| Crystal | Case | Method | Remark | Result |
|---|---|---|---|---|
| H/Si0.5Ge0.5(100)-(2×1) with 1 H on every dimer atom | reaction Si-H* + Zr(NMe2)4 → Si-Zr(NMe2)3* + HNMe2 (ligand exchange on a hydrogen-ended surface), slab model with a 1.22 nm² lateral cell | RPBE//r2SCAN+rVV10 | not checked against measurements; one random arrangement of the alloy | precursor-state adsorption energy before reaction (negative = bound) 0.53 eV; energy change on going from the separated reactants to the separated products 0.56 eV; pre-desorption reaction energy, from separated reactants to adsorbed products 1.08 eV; desorption energy of the gaseous product -0.51 eV |
| Si(100)-(2×1), with one H on each dimer atom | etch step (*Si)2(*SiH)SiF + HF(g) → (*Si)2SiF2 + *SiH2 (HF breaking the Si-Si dimer bond; biaxially strained by +2%), 1.23 nm² cell | RPBE//r2SCAN+rVV10 | not checked against measurements | adsorption energy of the pre-reaction complex (negative if exothermic) -0.10 eV; ΔE (separated reactants → product) -1.08 eV |
| α-cristobalite SiO2(101) surface with 4.9 single silanols/nm² | etch step (*O)3Si(OH) + H2O(g) → (*O)2Si(OH)2 + *OH (H2O breaking the Si-O back bond, with a neighbouring group of the surface as the proton's relay), simulation box with 1.63 nm² in-plane area | HSE06-D3(BJ)//r2SCAN+rVV10 | not checked against measurements | adsorption energy of the pre-reaction complex (negative if exothermic) -0.72 eV; ΔE (separated reactants → product) 0.61 eV; reaction energy at the most favourable site found (product relative to separated reactants) -0.05 eV |
| m-HfO2(-111), clean surface | ligand transfer O* + Hhfac → O-H* + hfac*, which hands hfac to a top Hf atom (originally bonded to 6 O), periodic surface cell, 1.31 nm² in area | rev-vdW-DF2//r2SCAN+rVV10 | not checked against measurements | adsorption energy of the unreacted molecule (negative = exothermic) -0.94 eV; ΔE_rxn (separated reactants → product) -2.00 eV; reaction energy (from the separated reactants to the product, in the surface's lowest form found) -2.62 eV |